{"formula": "unmodified copper (111)", "case": "ordered monolayer of the amine C8H19N (R-NH2 → RNH2*, R = octyl), molecular coverage 4.55 nm⁻², 1 per periodic cell", "xc": "rev-vdW-DF2", "remark": "this kind of calculation missed its lab check", "height of the monolayer's topmost atom above that of the uncoated surface, excluding hydrogen atoms [Å]": 10.6}